Crystal  Space group  System  Functional  Result
Hf1 Li8 O6  R3̄  (112̄0) plane strained biaxially by -2.4%  DFT-PBEsol  V/N 8.5 Å^3/atom
Mo1 Re1 Te4  C2/m  +2.4% [010] uniaxial strain  rev-vdW-DF2  average DOS within approximately ±0.4 eV of the Fermi level 0.428 states/eV per atom; uniaxial stress (+ tensile, − compressive) 1.465 GPa
MnFeC2O6  R-3  -  optB88-vdW+U  largest local spin magnetic moment μ_spin 4.618 Bohr magnetons
EuAuSn2  Cmcm  -  PBE+U  V/N 27.3 Å^3/atom